[HSE06] N on O's site near the interface of monoclinic HfO2(001) on amorphous SiO2, 0.5 Å into the monoclinic HfO2 from interface 2, at a site bonded to 2 Hf + 1 Si (remark: one site in one model; shallow levels aren't counted): stable charge with the Fermi level at the VBM of monoclinic HfO2 = 2 e, stable charge with the Fermi level at the CBM of monoclinic HfO2 = -1 e
[DD-PBE0 on HSE06 geometries] alpha-quartz SiO2 [P3221], S on O's site next to interstitial O, charge -1, spin 1/2, about C1 symmetry, nucleus: O with 2 Si at 1.61 to 1.62 Å, 2.8 Å from the atom with the most spin (remark: this charge is never the stable one): isotropic ¹⁷O hyperfine coupling a = -6.06 MHz, axial ¹⁷O hyperfine coupling b (A∥ = a + 2b) = -2.42 MHz, quadrupole coupling eQVzz/h of ¹⁷O = -6.14 MHz, net spin on the atom (in its Voronoi cell) = 0.017 electrons
[DD-PBE0 on HSE06 geometries] bixbyite indium sesquioxide, Zn–Ga complex (ZnIn–GaIn), charge 0, spin 1/2, on the In site with 6 O at a mean 2.18 Å and the In site with 6 O at a mean 2.19 Å, about C1 symmetry, nucleus: In with 6 O at 2.13 to 2.31 Å, 2.31 Å from the atom with the most spin (remark: a lower, rearranged state exists; the isotropic part lacks core polarization): isotropic ¹¹⁵In hyperfine coupling a = -48.1 MHz, axial ¹¹⁵In hyperfine coupling b (A∥ = a + 2b) = -2.28 MHz
[r2SCAN+rVV10] Cu2O bulk phase [Pn-3m], etch reaction 1/2 Cu2O(s) + HCl(g) + NH3(g) → CuCl(NH3)(g) + 0.5 H2O(g): overall reaction energy per atom removed = -0.14 eV
[ωB97M-V//ωB97X-D3(BJ)] gas-phase dissociative electron attachment e⁻ + MoO2(NH2)(iPr-amd) → MoO2(iPr-amd) + NH2⁻, iPr-amd: N,N'-diisopropylacetamidinato (remark: not checked against measurements): thermochemical threshold energy at 0 K = 2.00 eV
[r2SCAN on HSE06 geometries] GaAs (gallium(III) arsenide), vacancy–Zn complex (VAs–ZnGa), charge -1, spin 1/2, about Cs symmetry, nucleus: As with 4 Ga at 2.44 to 2.52 Å, 5.96 Å from the atom with the most spin, mean of 2 alike (remark: this charge is never the stable one): quadrupole coupling eQVzz/h of ⁷⁵As = 26.6 MHz, net spin on the atom (in its Voronoi cell) = 0.027 electrons
[r2SCAN] amorphous GaZnO_x (Ga/Zn = 5/1), Zn atom (bonded to 4 O; 2.76 Å from the defect) at interstitial H (charge -1; as H on metal; nearest metals Ga at 1.6 Å, Zn at 2.2 Å, Zn at 2.8 Å, Ga at 2.9 Å and Ga at 3.0 Å) (remark: not checked against measurements; a learned potential made the glass; usually not the lowest form at this charge; without the cell's charged background, about 0.2 eV higher per unit of positive charge; with the core hole its sign may differ): initial-state Zn 1s binding-energy shift (relative to its element's mean in the defect-free film) = 0.09 eV, initial-state Zn 1s binding-energy shift (relative to the same atom without the defect) = 0.10 eV
[rev-vdW-DF2] Si2H6 adsorbed on Ni/Si-terminated NiSi(111) precovered with 2.6 PF3 per nm², 1.16 nm² cell (remark: this method missed its lab check on clean surfaces; an adsorbed state may be short-lived; it binds differently on the clean surface): change in adsorption energy from the clean surface (positive if weaker) = 0.06 eV